Calculated properties

At the r2SCAN+rVV10 level, an S atom (bonded to 3 Co of the surface) of reacted SOCl2 (split into S (on Co), O (on Co) and 2 × Cl (on Co)) on bare Co(0001) surface (adsorbate coverage of 1.19 per nm²) (remark: other products may be lower) shows a min. S-Co bond length (to surface) of 2.18 angstrom, a maximum S–Co bond distance to the substrate of 2.21 angstrom and a height along the surface normal, measured from the adsorbate-free slab's topmost heavy atom of 1.7 angstrom.